Simulation summary

r2SCAN+rVV10 gives amorphous Al₂O₃ bearing 7.2 OH per nm², with adsorbed AlCl₃ (coverage 0.90 per nm², intact) (remark: not checked against measurements; one small patch, and a learned potential made the glass; the surface is metastable, as it has a lower form; a bond of the surface opens) an adsorption energy (against half a free Al2Cl6 molecule) of -2.05 eV. HSE06-D3//r2SCAN+rVV10 gives AlMe2Cl adsorbate on Si(100)-(2×1) with every dimer atom carrying one Br (coverage 0.85 per nm², intact) (remark: not checked against measurements; at best metastable, as a reacted form is lower in r2SCAN+rVV10) an adsorption energy (against half a free [AlMe2Cl]2 molecule) of 0.19 eV. rev-vdW-DF2 on r2SCAN+rVV10 geometries gives an isolated H₂ molecule on unsupported graphene with a V6 pore (one hexagon removed) terminated by 6 H atoms, one per edge atom (remark: r2SCAN+rVV10 missed its lab check on the few such cases measured) an adsorption energy (in its physisorption well, negative if bound) of -0.068 eV. r2SCAN+rVV10 on rescaled rev-vdW-DF2 geometries gives H* on Si-terminated PtSi(011) (axes b < a < c, 1.3 H atoms/nm², most stable site) (remark: the same calculation in rev-vdW-DF2 missed its lab check on pure metals; run without spin, though it may be magnetic) an adsorption energy (H taken from gaseous ½ H2, negative if exothermic) of -0.79 eV. r2SCAN+rVV10 gives BH3 adsorbed on bare Ge(100), with buckled dimers (p(2×2)) (coverage 0.78 per nm², intact) (remark: this method missed its lab check) an adsorption energy (against half a free B2H6 molecule) of -0.41 eV. rev-vdW-DF2 on r2SCAN+rVV10 geometries predicts that a single Ne atom on a freestanding 1H-MoS₂ monolayer with one S vacancy in the top surface (remark: r2SCAN+rVV10 missed its lab check on the few such cases measured) has an adsorption energy (in its physisorption well on the upper side, negative if bound) of -0.052 eV. RPBE-D3//r2SCAN+rVV10 predicts that AlMe2Cl adsorbed on Si0.5Ge0.5(100), with OH on each dimer's Si and H on its Ge, on alternate sides of the row (coverage 0.82 per nm², intact) (remark: not checked against measurements; one random arrangement of the alloy) has an adsorption energy (against half a free [AlMe2Cl]2 molecule) of -0.77 eV. rev-vdW-DF2 on r2SCAN+rVV10 geometries gives one Ne atom on free-standing monolayer h-BN with a four-atom hole (one N and its three neighbours) whose 6 rim atoms each carry one H (remark: r2SCAN+rVV10 missed its lab check on the few such cases measured) an adsorption energy (in its physisorption well, negative if bound) of -0.040 eV. BEEF-vdW on rescaled rev-vdW-DF2 geometries gives atomic Cl on the Al/Sc-terminated Al3Sc(111) surface (1.1 Cl atoms/nm², most stable site) (remark: the same calculation in rev-vdW-DF2 missed its lab check on pure metals) an adsorption energy (Cl taken from gaseous HCl minus ½ H2, negative if exothermic) of -1.57 eV. BEEF-vdW on rescaled rev-vdW-DF2 geometries predicts that atomic H on the Al-terminated γ-TiAl(110) surface (indices of the four-atom cell, 1.5 H atoms/nm², most stable site) (remark: the same calculation in rev-vdW-DF2 missed its lab check on pure metals) has an adsorption energy (H taken from gaseous ½ H2, negative if exothermic) of -0.39 eV. vdW-DF2 gives AlMe2Cl adsorbed on Cu(100), with half a layer of Cl in fourfold hollows (c(2×2)) (coverage 0.99 per nm², intact) (remark: not checked against measurements; may include a relaxation of the slab itself) an adsorption energy (against half a free [AlMe2Cl]2 molecule) of 0.02 eV. rev-vdW-DF2//r2SCAN+rVV10 gives the reaction GaH(g) → GaH* (adsorption of a growth species) on clean AlN(0001)-(2×2) with Al adatoms (1.00 nm² cell) (remark: not checked against measurements; includes a rearrangement of the surface) an adsorption energy (negative if bound) of -2.72 eV. ωB97M-V//r2SCAN+rVV10 gives TMA on the clean InP(110) surface (coverage 0.68 per nm², intact) (remark: the same calculation in r2SCAN+rVV10 missed its lab check) an adsorption energy (against half a free Al2Me6 molecule) of -0.90 eV. rev-vdW-DF2 on r2SCAN+rVV10 geometries predicts that one NH3 molecule on free-standing monolayer h-BN with a triangular nine-atom hole (six B and three N) whose 9 rim atoms each carry one H (remark: r2SCAN+rVV10 missed its lab check on the few such cases measured) has an adsorption energy (in its physisorption well, negative if bound) of -0.410 eV. BEEF-vdW on rescaled rev-vdW-DF2 geometries gives atomic O on the Si-terminated tetragonal WSi2(112) surface (1.2 O atoms/nm², most stable site) (remark: the same calculation in rev-vdW-DF2 missed its lab check on pure metals) an adsorption energy (O taken from gaseous H2O minus H2, negative if exothermic) of -0.95 eV. HSE06-D3(BJ) on r2SCAN+rVV10 geometries predicts that one N2 molecule on free-standing monolayer 1H-MoS2 with one S vacancy in the upper face (remark: r2SCAN+rVV10 missed its lab check on the few such cases measured) has an adsorption energy (in its physisorption well on the upper side, negative if bound) of -0.206 eV.